Simulation summary

| Crystal | Symmetry | System | Method | Result |
|---|---|---|---|---|
| mercuric sulfide | #225 | with the lattice vectors of PbS | r²SCAN | ⟨dNN⟩ 2.987 angstrom; mean distance d_avg of the 6 nearest atoms from the Hg site 2.987 angstrom |
| Pb3Se5TeZn3 | #156 | with the lattice vectors of Zn3Hg3Se5Te | r²SCAN | ⟨dNN⟩ 2.552 angstrom; mean distance d_avg of the 4 nearest atoms from the Pb site 2.838 angstrom |